DFT results

[r²SCAN+rVV10] H2O2 on chlorinated r-TiO2(110) with terminal and bridging Cl densities of 2.6 and 2.6 nm⁻², coverage 0.87 per nm², intact (remark: not checked against measurements; depends on the slab's thickness; at best metastable, as a reacted form is lower in r2SCAN+rVV10): adsorption energy (negative if bound) = -1.34 eV
[LAK on r²SCAN geometries] Si3Ge (P-4m2) with As on 0.694% of the Si sites (2.5×10²⁰ cm⁻³), ordered alloy, periodic array of neutral dopants, site beside 2 Si and 2 Ge, at the undoped r2SCAN lattice, site symmetry mm2, no spin-orbit coupling (remark: not checked against measurements; another form is close in energy, and other methods may prefer it): dopant scattering potential for electrons (rms matrix element times cell volume, between states 0.38 Å⁻¹ apart and 0.18 eV from the band edge) = 54 eV Å³